{"formula": "ordered Sn0.125Ge0.4375Si0.4375", "sg": "C2", "case": "neutral point defect Sn_{Si} (next to 1 Ge and 3 Si), 32-atom cell, from the pure elements", "xc": "PBE", "remark": "doubtful: it includes the strain energy of another functional's geometry", "defect formation enthalpy ΔH_f [eV]": 0.50}
{"formula": "rock-salt YN", "sg": "Fm-3m", "case": "(110) slab, 3.4 Å film", "xc": "PBEsol", "IP [eV]": 2.71}
{"formula": "WMoSTe3", "sg": "P3m1", "case": "Br substituting for S, under +2.4% of biaxial strain in the (0001) plane (on the ordered crystal's own axes), 1 in 4", "xc": "rev-vdW-DF2", "remark": "doubtful", "net spin magnetisation per cell [Bohr magnetons]": 0.246, "highest spin moment of any atom [Bohr magnetons]": 0.084}
{"formula": "CuGaS2", "sg": "P3m1", "case": "(11-20) surface, 7.5 Å film", "xc": "LDA", "remark": "doubtful: it includes the strain energy of another functional's geometry", "surface energy σ [J m-2]": 0.46}